Simulation summary

* zinc-blende AlP in F4̄3m: PBEsol a-axis length 5.469 angstrom, crystallographic density D_x 2.353 g/cm3, mean nearest-neighbor separation 2.368 angstrom; vs measured: a = 5.451 Å (cubic), density 2.4 g/cm³ (cubic, 300 K)
* NiCoSi₄ in P4/mmm: MACE-MPA-0 (machine-learned potential) average volume per atom 13.1 A^3/atom